Relaxed structures from a DFT study of a free-standing 1.08 nm diameter [2-1-10] nanowire of NbSi2 (P6222); 30 atoms per repeat

They can include metastable forms, forms that only their symmetry keeps from distorting, and reference structures, such as a clean host or a free molecule. Many lattices were held, and may come from another functional.

A wire (10 Nb and 20 Si atoms), relaxed in PBEsol:
30
Lattice="4.8062 0 0 0 21.7 0 0 -10.85 18.7928" pbc="T F F"
Si 2.618 1.465 5.836
Si 2.379 9.184 6.012
Nb 2.273 4.107 6.13
Si 4.728 5.5 6.084
Si 2.477 6.737 6.124
Si 4.751 2.795 6.157
Nb 4.806 8.149 6.297
Si 1.203 1.059 7.883
Si 3.637 4.643 8.24
Nb 3.69 9.97 8.168
Si 1.125 3.469 8.32
Nb 1.184 6.064 8.333
Si 3.527 7.44 8.339
Si 1.333 8.846 8.334
Nb 3.604 1.946 8.373
Nb 1.202 1.946 10.42
Si 3.681 3.469 10.472
Nb 3.622 6.064 10.459
Si 1.279 7.44 10.454
Si 3.474 8.846 10.459
Si 1.169 4.643 10.553
Nb 1.116 9.97 10.625
Si 3.603 1.059 10.91
Nb 0.001 8.149 12.496
Si 0.055 2.795 12.636
Nb 2.534 4.107 12.662
Si 0.079 5.5 12.708
Si 2.329 6.737 12.668
Si 2.428 9.184 12.781
Si 2.188 1.465 12.957

A wire (10 Nb and 20 Si atoms), relaxed in r2SCAN:
30
Lattice="4.8062 0 0 0 21.7 0 0 -10.85 18.7928" pbc="T F F"
Si 2.64 1.456 5.785
Si 2.386 9.185 5.976
Nb 2.247 4.112 6.123
Si 4.701 5.503 6.085
Si 2.488 6.748 6.127
Si 4.738 2.76 6.15
Nb 0.001 8.157 6.281
Si 1.222 1.061 7.843
Si 3.638 4.627 8.238
Nb 3.668 10 8.195
Si 1.113 3.461 8.318
Nb 1.184 6.063 8.336
Si 3.514 7.463 8.336
Si 1.331 8.856 8.318
Nb 3.617 1.924 8.377
Nb 1.189 1.924 10.415
Si 3.693 3.461 10.475
Nb 3.622 6.063 10.456
Si 1.292 7.463 10.456
Si 3.475 8.856 10.475
Si 1.168 4.627 10.555
Nb 1.138 10 10.598
Si 3.584 1.061 10.95
Nb 4.805 8.157 12.512
Si 0.068 2.76 12.642
Nb 2.559 4.112 12.67
Si 0.105 5.503 12.708
Si 2.318 6.748 12.666
Si 2.42 9.185 12.817
Si 2.166 1.456 13.008

A wire (10 Nb and 20 Si atoms, net moment 0.8 μB), relaxed in r2SCAN:
30
Lattice="4.8062 0 0 0 21.7 0 0 -10.85 18.7928" pbc="T F F"
Si 2.64 1.458 5.78
Si 2.402 9.181 5.98
Si 4.736 2.755 6.149
Nb 2.242 4.112 6.122
Si 4.698 5.503 6.079
Si 2.493 6.747 6.124
Nb 0.014 8.15 6.273
Si 1.225 1.067 7.838
Si 3.636 4.629 8.238
Nb 3.685 10.009 8.231
Si 1.108 3.464 8.317
Nb 1.185 6.065 8.334
Si 3.519 7.464 8.33
Si 1.341 8.844 8.308
Nb 3.618 1.927 8.379
Nb 1.188 1.927 10.414
Si 3.698 3.464 10.476
Nb 3.622 6.065 10.459
Si 1.287 7.464 10.462
Si 3.465 8.844 10.485
Si 1.171 4.629 10.555
Nb 1.121 10.009 10.561
Si 3.581 1.067 10.954
Nb 4.792 8.15 12.52
Si 0.07 2.755 12.644
Nb 2.564 4.112 12.67
Si 0.108 5.503 12.714
Si 2.313 6.747 12.668
Si 2.405 9.181 12.813
Si 2.166 1.457 13.013
